Simulation summary

Crystal, Symmetry, Theory, Result
monoclinic Ru1 S4 Ti2, C2/m, DFT-r2SCAN, ⟨q_Bader⟩(Ti) 1.69 e; ⟨q_Bader⟩(Ru) 0.61 e; ⟨q_Bader⟩(S) -0.99 e
rhombohedral Ho1 Li1 Se2, R-3m, DFT-r2SCAN, m_e* (DOS) 1.2 mₑ; effective density of states for electrons at T = 300 K 3.1e+19 per cm³; gap to the next-higher conduction band 2.56 eV; effective mass of a hole (m*_h) 0.77 mₑ; hole DOS mass m_dh 2.2 mₑ; effective density of states in the valence band at 300 K 8.1e+19 per cm³
tetragonal Al5 Co4 Pd1, P4/mmm, DFT-r2SCAN, V/N 12.0 A^3/atom
Cs2TiBr4Cl2, C2/m, DFT-HSE06, calculated bandgap 2.75 eV
monoclinic C24H30CdN4O10S2, C2, r2SCAN+rVV10, in-plane electron mass 3.2 mₑ; m_e* (DOS) 9.4 mₑ; effective density of states for electrons at T = 300 K 7.2e+20 per cm³; gap to the next-higher conduction band 0.00 eV; effective mass of a hole (m*_h) 18 mₑ; intralayer hole effective mass 17 mₑ
tetragonal K3 O4 V1, I-42m, r2SCAN + SOC, spin splitting ΔE_VB 0.00 meV; energy separation of the spin-split conduction bands 0.00 meV
monoclinic Ag3 Ca6 Zn1, P2_1/m, DFT-r2SCAN, principal EFG component V_zz at the Zn site 0.61 ×10²¹ V/m²; η_Q(Zn) 0.80; Zn NQCC (absolute value) 1.79 MHz; highest Zn NQR frequency 0.488 MHz
orthorhombic Ag5 Ba1 In2, Immm, DFT-r2SCAN, ⟨q_Bader⟩(Ba) 1.29 e; ⟨q_Bader⟩(Ag) -0.32 e; ⟨q_Bader⟩(In) 0.15 e